We ran r2SCANh on Ba2Nb2O7 (Cmcm, no. 63) and found that its E_form is -3.18 eV per atom.
When Y2Cu2Si3 (Cmcm, no. 63) is calculated with DFT (r2SCAN), the E_form is -0.69 eV per atom.